DFT results

We ran DFT (r2SCAN) on AgHg2InS4(010) surface in Cm (d_slab = 6.2 Å) and found that its theoretical lowest direct bandgap is 1.669 eV.

When Zr3O(11-20) surface in P6_322 (d_slab = 11.2 Å) is calculated with hybrid DFT (HSE06), the theoretical Eg is 0.0 eV.

When Y4Ru2Ag(0001) surface in R-3m (d_slab = 7.7 Å) is calculated with hybrid DFT (HSE06), the vacuum work function is 2.7 eV.

When Cd2Hg3S2Se3 in Cm is calculated with PET-MAD-S 1.6 (machine-learned potential), the polycrystalline shear wave velocity is 1.433 km/s and the θD from elastic constants is 158.7 K.

When a (110) film of Zr5In3 (about 8 Å thick ({101} on the underlying tetragonal axes), with Sn for the outermost In) is calculated with DFT (r2SCAN), the vacuum work function is 4.0 eV.

When a neutral Cr vacancy defect (Vac_Cr) in manganese thiochromite in P-1 (28-site supercell) is calculated with PBEsol+DMFT, the largest persistent d-electron local moment in the paramagnet is 4.233 μB and the largest equal-time local magnetic moment of any d shell is 4.334 μB.

We ran DFT (PBEsol) on double perovskite La2CoPtO6(010) surface (d_slab = 11.6 Å) and found that its EA is 4.7 eV.

We ran r²SCAN+SOC on neutral Y on the Pt site (Y_Pt) in Y2Pt2Bi in P4/mbm (30-site supercell) (remark: doubtful) and found that its DOS within ~0.4 eV of EF is 0.449 states/eV per atom.

We ran MS-PBEl on P incorporated on the C sublattice (P_C) (site 3 of 3) in Ta3Mo5C4N4 in Cm (substitution level 1/8) and found that its DOS within ~0.4 eV of EF is 0.327 states/eV per atom.

We ran evGW0@r²SCAN on Ag4SiGeSe2Te4 in Cm and found that its theoretical Eg is 0.9 eV.

We ran WC on Co3Pd2Ni3 in P3m1 and found that its DOS within ~0.4 eV of EF is 1.176 states/eV per atom, its spin polarization near the Fermi level is -66.96 % and its maximum site-projected spin moment is 1.839 μB.

When Ba2In6Sn(10-10) surface in P-3m1 (d_slab = 11.7 Å) is calculated with DFT (PBEsol) (remark: doubtful), the DOS within ~0.2 eV of EF is 0.541 states/eV per atom.